r2SCAN+rVV10 predicts that an unsupported slab model of β-Ga₂O₃(010) built from 7 cation layers of the C2/m crystal (indices based on a 12.2 × 3.0 × 5.8 Å unit cell, bare surfaces) (remark: not checked against measurements) has an avg. bond length (cation layer no. 1 from the surface, top/bottom avg.) of 1.921 Å, an avg. bond length (cation layer no. 2 from the surface, top/bottom avg.) of 1.897 Å, an avg. bond length (cation layer no. 3 from the surface, top/bottom avg.) of 1.929 Å and an avg. bond length (cation layer no. 4 from the surface, top/bottom avg.) of 1.930 Å. r2SCAN+rVV10 predicts that an antipolar Pbca Hf₀.₅Zr₀.₅O₂ (001) slab in vacuum (6 cation layers) (indices in the a, b, c = 10.0, 5.2, 5.1 Å setting, Hf/Zr alternating plane by plane, after adsorption of 2 HF per side per 53 Å² cell) (remark: not checked against measurements) has an avg. bond length (cation layer no. 1 from the surface, top/bottom avg.) of 2.076 Å, an avg. bond length (cation layer no. 2 from the surface, top/bottom avg.) of 2.141 Å and an avg. bond length (cation layer no. 3 from the surface, top/bottom avg.) of 2.141 Å. r2SCAN+rVV10 predicts that a free-standing wurtzite (P6_3mc) ZnO(0001) slab with 6 cation layers (2×2 surface unit cell (36 Å²) with 4 each of NH₂⁻ and H⁺ adsorbed on the positive and negative sides, respectively) (remark: not checked against measurements) has an average bond length in cation layer 1 from the positive polar surface of 1.956 Å, an average bond length in cation layer 2 from the positive polar surface of 1.980 Å, an average bond length in cation layer 3 from the positive polar surface of 1.971 Å, an average bond length in cation layer 4 from the positive polar surface of 1.971 Å, an average bond length in cation layer 5 from the positive polar surface of 1.972 Å and an average bond length in cation layer 6 from the positive polar surface of 2.015 Å. r2SCAN+rVV10 gives a slab model of the monoclinic HfO₂ (1̄01) surface (P21/c, free-standing, 8 cation layers) (NH₃ adsorbed on both faces, 3 per 35 Å² on each) (remark: not checked against measurements) an avg. bond length (cation layer no. 1 from the surface, top/bottom avg.) of 2.130 Å, an avg. bond length (cation layer no. 2 from the surface, top/bottom avg.) of 2.128 Å, an avg. bond length (cation layer no. 3 from the surface, top/bottom avg.) of 2.126 Å and an avg. bond length (cation layer no. 4 from the surface, top/bottom avg.) of 2.125 Å. r2SCAN+rVV10 predicts that a free-standing (110) film of 4 cation layers cut from rutile (P42/mnm) SnO2 (2×1 cell, with 1 × (O replaced by 2 Cl) on each face per 43 Å² cell) (remark: not checked against measurements) has an avg. bond length (cation layer no. 1 from the surface, top/bottom avg.) of 2.106 Å and an avg. bond length (cation layer no. 2 from the surface, top/bottom avg.) of 2.061 Å. r2SCAN+rVV10 gives a free-standing wurtzite (P6_3mc) GaN(0001) slab with 6 cation layers (2×2 supercell, 2 Cl⁻ adsorbed on the positive surface and as many H⁺ on the negative surface per 35 Å² cell) (remark: not checked against measurements) an average bond length in cation layer 1 from the positive polar surface of 1.977 Å, an average bond length in cation layer 2 from the positive polar surface of 1.933 Å, an average bond length in cation layer 3 from the positive polar surface of 1.939 Å, an average bond length in cation layer 4 from the positive polar surface of 1.939 Å, an average bond length in cation layer 5 from the positive polar surface of 1.939 Å and an average bond length in cation layer 6 from the positive polar surface of 1.922 Å.